Ni3Si (Pm-3m) was studied in LDA, where its bulk modulus K equals 257 GPa.
Within PBE+D3(BJ), Bi2Te2S (R-3m) (+0.8% biaxial strain in the (0001) plane) is found to have a lattice parameter a of 4.276 Å, a lattice constant c of 29.04 Å, a crystallographic density Dx of 7.640 g cm⁻³, an average nearest-neighbour interatomic distance of 3.014 Å, a minimum first-shell coordination distance d_min of Bi of 2.996 Å and a d_max from Bi to its first coordination shell of 3.041 Å. Measurements on unstrained Bi2Te2S (tetradymite, R-3m) find a = 4.238, c = 29.589 Å and a density of 7.581 g/cm³ (natural mineral).
Within SevenNet-l3i5 (machine-learned potential), BaPbRu2O6 (P4/mmm) is found to have a formation energy of -1.30 eV per atom.
Within PBEsol, Cs3BrI2 (I4/mmm) (-2.25% biaxial strain in the (001) plane) is found to have an energy relative to the unstrained structure of 5.357 meV/atom and a mean in-plane stress (negative in compression) of -0.753 GPa.